Simulation summary

carbon dioxide-III [No. 64], at a pressure of 4 GPa
functional: HSE06+D3
largest O–ligand distance in the first coordination shell: 1.160 Å
volumetric change: -21.95 %